DFT results

According to r2SCAN meta-GGA, NbNiRuZn (F-43m, #216) has a Nb 4d electron count per atom (filled states) of 4.3, a DOS-weighted average of E − EF over occupied Nb 4d states of -3.18 eV, a Ni 3d electron count per atom (filled states) of 8.8, a DOS-weighted average of E − EF over occupied Ni 3d states of -2.58 eV, a Ru 4d electron count per atom (filled states) of 7.5 and a DOS-weighted average of E − EF over occupied Ru 4d states of -2.76 eV.
At the r²SCAN+rVV10 shifted to the HSE06 gap level, lead hexaselenohypodiphosphate (P21/c, #14) shows a calculated E_onset − Eg of 0.26 eV, a photon energy hν at the 10 per micron onset of direct absorption of 2.84 eV, a direct optical absorption coefficient α at λ = 589 nm of 0.00 per μm and a η_max of an ideal 0.5 μm thick solar cell (direct transitions only) of 10.4 %.